Simulation summary

* Pa6NpN12 (#148): r2SCAN shifted to the HSE06 gap index of refraction at 589 nm for light polarized perpendicular to the c-axis 3.19, refractive index for 589 nm light polarised parallel to the c-axis 3.10
* Cs2WOCl5 (I4mm): r2SCAN+U+rVV10 shifted to the HSE06 gap index of refraction at 589 nm for light polarized perpendicular to the c-axis 1.90, refractive index for 589 nm light polarised parallel to the c-axis 1.93
* KZnSb (P-6m2): r2SCAN+rVV10 shifted to the HSE06 gap index of refraction at 589 nm for light polarized perpendicular to the c-axis 3.73, refractive index for 589 nm light polarised parallel to the c-axis 2.35
* ScPaTi2O8 (#82): r2SCAN shifted to the HSE06 gap index of refraction at 589 nm for light polarized perpendicular to the c-axis 2.36, refractive index for 589 nm light polarised parallel to the c-axis 2.25
* KMnBr3 (#62): r2SCAN+U+rVV10 shifted to the HSE06 gap refractive index for 589 nm light polarised parallel to the a-axis 1.88, refractive index for 589 nm light polarised parallel to the b-axis 1.90, refractive index for 589 nm light polarised parallel to the c-axis 1.89
* Rb3Sr2UTe6 (C2/m): r2SCAN+rVV10 shifted to the HSE06 gap refractive index at 589 nm for light polarized at 33° to a 2.27, RI at 589 nm (7° from the c axis) 2.36, RI at 589 nm (vibration direction 32° from b) 2.59
* ordered Rb1.5K0.5ZnSn (#6): r2SCAN shifted to the HSE06 gap RI at 589 nm (31° from the c axis) 3.48, refractive index for 589 nm light polarised parallel to the b-axis 4.22, refractive index at 589 nm for light polarized at 49° to a 5.05
* Rb2AlF5 (#123): r2SCAN shifted to the HSE06 gap index of refraction at 589 nm for light polarized perpendicular to the c-axis 1.37, refractive index for 589 nm light polarised parallel to the c-axis 1.38
* AgCoScCl6 (#163): r2SCAN+U shifted to the HSE06 gap index of refraction at 589 nm for light polarized perpendicular to the c-axis 1.95, refractive index for 589 nm light polarised parallel to the c-axis 1.93
* C5H6NO3P (#33): r2SCAN+rVV10 shifted to the HSE06 gap refractive index for 589 nm light polarised parallel to the a-axis 1.58, refractive index for 589 nm light polarised parallel to the b-axis 1.82, refractive index for 589 nm light polarised parallel to the c-axis 1.81
* C14H12N2O3 (P-1): r2SCAN+rVV10 shifted to the HSE06 gap RI at 589 nm (vibration direction 37° from b) 1.61, refractive index at 589 nm for light polarized at 8° to a 1.92, RI at 589 nm (40° from the c axis) 2.13
* BaGeS2 (#14): r2SCAN+rVV10 shifted to the HSE06 gap refractive index for 589 nm light polarised parallel to the b-axis 2.65, refractive index at 589 nm for light polarized at 31° to a 2.69, RI at 589 nm (22° from the c axis) 2.76
* RaCu2S2 (#139): r2SCAN shifted to the HSE06 gap index of refraction at 589 nm for light polarized perpendicular to the c-axis 2.82, refractive index for 589 nm light polarised parallel to the c-axis 2.96
* Sr3NiPtO6 (R-3c): r2SCAN+U shifted to the HSE06 gap index of refraction at 589 nm for light polarized perpendicular to the c-axis 2.07, refractive index for 589 nm light polarised parallel to the c-axis 2.18
* CuCd2(AsO4)2 (#2): r2SCAN shifted to the HSE06 gap RI at 589 nm (27° from the c axis) 1.76, RI at 589 nm (vibration direction 32° from b) 1.85, refractive index at 589 nm for light polarized at 59° to a 1.88
* TlCdCl2F (#11): r2SCAN+rVV10 shifted to the HSE06 gap refractive index at 589 nm for light polarized at 25° to a 1.89, RI at 589 nm (43° from the c axis) 1.93, refractive index for 589 nm light polarised parallel to the b-axis 1.95